tetragonal TlInTe2(110)/tetragonal LuVO4(100) stack by r2SCAN+rVV10 => work of separation 0.34 J/m², shortest distance across 2.78 Å, interface dipole -0.32 eV
trigonal Ge2Sb2Te5(0001)/trigonal MgAl2C2(0001) stack by r2SCAN+rVV10 => work of separation 0.47 J/m², shortest distance across 2.93 Å, interface dipole 0.89 eV
Ge/Al0.8125Ga0.1875As0.875P0.125 heterojunction, coherently strained to (110)-oriented Ge by HSE06+SOC => hole barrier from the first layer into the second 1.181 eV, computed first layer's gap 0.716 eV, computed second layer's gap 1.984 eV
hexagonal Zr(0001)/cubic GaSb(111)A stack by r2SCAN+rVV10 (remark: this method failed a lab check: work of separation) => work of separation 2.55 J/m²